Formula  Space group  System  Method  Result
WRu  P-6m2, #187  neutral Ru-site vacancy (V_{Ru}), cell size N_atoms = 36  RPBE  DOS near EF (about ±0.4 eV) 0.873 states/eV per atom
phenacite-type germanium nitride  -  (0001) surface plane, d_slab = 4.7 Å  GGA-PBE  electron affinity χ 5.8 eV